Calculated properties

Task: estimate the DFT (r2SCAN) result for Ta8Mo (I4/mmm).
Answer: a 9.871 Å, lattice constant c 3.277 Å, ρ 16.05 g/cm³, mean distance to the closest neighbouring atom 2.812 Å and smallest interatomic separation 2.799 Å

Q: What does DFT (PBEsol) give for Zn_Cd (site 3 of 3) in Cd3AsI3 (Pm, monoclinic) (1 out of 12)?
A: The energy of substitution is -0.09 eV.

Task: estimate the r²SCAN+D3(BJ) result for Te_Se in rock-salt magnesium selenide (Fm-3m, cubic) (1 out of 27).
Answer: energy of substitution 1.28 eV

Q: What does DFT (r2SCAN) give for a slab cut parallel to the (010) plane of ZnCd4S5 (roughly 10 Å in thickness, a {110} face of the cubic parent, outermost sulfur substituted with selenium)?
A: The E_vac − E_VBM is 5.84 eV.

Q: What does DFT (LDA) give for the (010) surface of MgRhSi2 (Cmcm) (8.9 Å film)?
A: The density of electronic states g(E) within roughly 0.2 eV on either side of the Fermi level is 0.338 states/eV per atom.

Q: What does DFT (PBEsol) give for Li substituting for Mg in Cs2SrMgBi2 (P-4m2) (1 in 4) (remark: doubtful: the moment doesn't fit the electron count, so bands are partly filled on this k-mesh)?
A: The cell spin magnetic moment is 0.772 Bohr magnetons and the maximum local spin moment is 0.078 Bohr magnetons.

Task: estimate the hybrid DFT (HSE06) result for GaLa3O (Pm-3m, cubic).
Answer: density of electronic states g(E) within roughly 0.4 eV on either side of the Fermi level 0.499 states/eV per atom

Q: What does DFT (r2SCAN) give for AuAgCuIn (P3m1)?
A: The computed band gap is 0.00 eV.

Task: estimate the DFT (r2SCAN) result for the Al5Sc4Mg (110) surface (P4/mmm, tetragonal) (4.5-Å-thick slab).
Answer: density of electronic states g(E) within roughly 0.2 eV on either side of the Fermi level 0.811 states/eV per atom

Q: What does optB86b-vdW give for In_Sb^{0} (site 4 of 5) in In7P2Sb5 (Cm, monoclinic) (supercell size: 42 atoms, reference: pure elements) (remark: doubtful: it includes the strain energy of another functional's geometry)?
A: The formation energy E_f is 1.26 eV.

Task: estimate the DFT (PBEsol) result for Pt6FeV2 (P-62m, hexagonal) (remark: not the ground state).
Answer: a 7.357 Å and lattice constant c 2.711 Å

Task: estimate the hybrid DFT (HSE06) result for W5Ta6Ti (Immm, orthorhombic) (remark: doubtful: it includes the strain energy of another functional's geometry).
Answer: formation energy per atom -0.07 eV per atom